Computed values

[mBJ] Sc₂GeSnO₇ (space group Cm) (remark: doubtful): hole mass (harmonic mean over directions) = 6.258 m_e
[PBEsol+D3] Si₂P₂O (space group Cmc2₁): hole mass (harmonic mean over directions) = 0.870 m_e
[revTPSS] TlReS4 (space group I41/amd), at 1 GPa: hole mass (harmonic mean over directions) = 0.616 m_e
[LDA] Al5PAs4 (space group I-4): hole mass (harmonic mean over directions) = 0.259 m_e
[PBE+D3(BJ)] ordered W₀.₅Mo₀.₅S₂ (space group P6̄m2): hole mass (harmonic mean over directions) = 0.675 m_e
[PBEsol] AlGaInN₃ (space group Cmc2₁) (remark: doubtful): hole mass (harmonic mean over directions) = 0.513 m_e
[GLLB-SC] ordered Mg₀.₅Zn₀.₅S₀.₅Se₀.₅ (space group Pmm2), +2% axial strain in the [001] direction: hole mass (harmonic mean over directions) = 0.504 m_e
[PBEsol] NbLi₇O₆ (space group R3), (0001) in-plane biaxial strain of -1%: hole mass (harmonic mean over directions) = 1.201 m_e, energy relative to the unstrained cell = 1.041 meV/atom, mean in-plane stress, positive in tension = -1.861 GPa
[PBE] Au₂GeO₂ (space group C2/c): hole mass (harmonic mean over directions) = 0.433 m_e
[PBEsol] AlIn₂Sc₃N₆ (space group C2/m) (remark: doubtful): hole mass (harmonic mean over directions) = 0.696 m_e
[PBE+D3] Ga8Se7S (space group P3m1), -3.6% biaxial strain in the (0001) plane: hole mass (harmonic mean over directions) = 0.327 m_e
[LDA] 4H-silicon carbide, (112̄0) in-plane biaxial strain of +1%: hole mass (harmonic mean over directions) = 0.700 m_e, energy relative to the unstrained cell = 3.510 meV/atom, mean in-plane stress, positive in tension = 5.395 GPa; vs experiment: unstrained SiC (4H, P63mc): hole mass 1 m_e (300 K)
[PBEsol] Sc2O2Se (space group I4/mmm): hole mass (harmonic mean over directions) = 0.483 m_e
[PBEsol] MoBaS₄ (space group I4₁/a), -2% axial strain in the [001] direction: hole mass (harmonic mean over directions) = 1.085 m_e, energy relative to the unstrained cell = 1.202 meV/atom, uniaxial stress, positive in tension = -0.639 GPa
[SCAN] Ga₂BP₃ (space group Cc): hole mass (harmonic mean over directions) = 0.274 m_e
[PW91] cubic perovskite strontium titanate, 1.5 GPa (remark: doubtful): hole mass (harmonic mean over directions) = 1.115 m_e